Simulation summary

compound; case; theory; remark; piezoelectric stress constant e31 [C/m²]; piezoelectric stress constant e32 [C/m²]; piezoelectric stress constant e15 [C/m²]; piezoelectric stress constant e24 [C/m²]
ZrO2:Y (Pca2₁, 12.5% cation-site substitution, 3.12% of O sites vacant for charge balance); (001) thin film under -2% epitaxial strain, equal biaxial, one Zr28Y4O62 SQS supercell, single-domain, Cartesian 1 along the longest lattice vector of the polar cell, 3 along +P with fluorite as the zero of polarization; r2SCAN+rVV10; "not checked against measurements; a more distorted form of the stress-free polar phase is lower; linear only in small strains"; 3.86; -2.40; 0.30; 1.09